DFT results

Task: estimate the GGA-PBE result for a (101̄0)-oriented wurtzite ZnS surface (P6₃mc, No. 186) (film thickness 9.7 Å).
Answer: ionization energy 5.85 eV
Experimentally, ZnS (phase not stated) has an ionisation energy of 7.5 eV.